First-principles data

DFT (PBEsol) gives Mo self-diffusion along the coincidence interface of Mo(110) with Ru(0001) (matched at 15:16 surface cells, rotated by 24.7°, Ru strained by 3% and 0.9%) (remark: the same calculation in r2SCAN missed its lab check; an idealized interface; metastable, as the host can rebuild around the defect; may depend on the cell's width) a diffusion barrier of the Mo self-interstitial along [-111] of 1.77 eV and a diffusion barrier of the Mo self-interstitial along [1-12] of 1.77 eV.
RPBE gives Mo self-diffusion along the coincidence interface of Mo(110) with Ti(0001) (15:14 coincidence cell, rotation angle 0.4°, Ti strained by 1.4% and -0.6%) (remark: the same calculation in r2SCAN missed its lab check; an idealized interface; may depend on the cell's width; metastable, as the host can rebuild around the defect; the interface's composition is only metastable; not relaxed in its magnetic state) a diffusion barrier of the Mo self-interstitial along [-111] of 6.27 eV and a diffusion barrier of the Mo self-interstitial along [1-12] of 5.85 eV.
DFT (PBEsol) predicts that Mo self-diffusion along the Σ17 (530)[001] symmetric tilt grain boundary in bcc Mo (remark: the same calculation in r2SCAN missed its lab check; may depend on the cell's width) has a diffusion barrier of the Mo self-interstitial along [3-50] of 1.28 eV.